Within LDA, an I atom occupying a Se lattice site (I_{Se}) in stannite-type Cu₂HgSe₄Sn (sublattice concentration 1/16) is found to have a calculated gap between filled and empty levels of 0.000 eV.

Within HSE06, neutral Li at an interstitial site (Liᵢ) in trigonal indium manganese gallium fluoride (InMnGaF₆) (space group No. 149) (periodic cell with 27 atoms) is found to have a calculated gap between filled and empty levels of 1.589 eV, a net spin moment of the cell of 14 μB and a largest spin moment on one atom of 4.642 μB.

Within vdW-DF-cx, a neutral Sn vacancy (V_{Sn}) (next to 2 Si and 2 Sn) in orthorhombic GeSi₃Sn₄ (space group No. 38) (periodic cell with 32 atoms) is found to have a calculated gap between filled and empty levels of 0.000 eV.

rhombohedral As₂Ga₃InN₂ (space group No. 160) was studied in r2SCAN+D3(BJ)-ATM, where its calculated gap between filled and empty levels equals 0.000 eV.